First-principles data

[r2SCAN] InGaZnO4 in the amorphous state, O atom (bonded to 1 In, 1 Ga and 1 Zn; 3.73 Å from the defect) at interstitial H (charge +1; as a hydroxyl; nearest metals Ga at 2.4 Å, Zn at 2.4 Å, Zn at 2.5 Å, Zn at 2.8 Å and Ga at 2.9 Å) (remark: not checked against measurements; a learned potential made the glass; without the cell's charged background, about 0.2 eV higher per unit of positive charge; with the core hole its sign may differ): initial-state chemical shift of the O 1s binding energy from its mean in the defect-free film = -0.10 eV, initial-state contribution to the O 1s binding energy shift, referenced to the same atom with no defect present = 0.10 eV